Q: What does B3PW91 give for monoclinic AgSbTe (C2/c)?
A: The calculated minimum direct band gap is 1.268 eV.

Q: What does HSE06 hybrid DFT give for rhombohedral Ba₃O₉Sc₄ (R3̄)?
A: The calculated minimum direct band gap is 5.282 eV.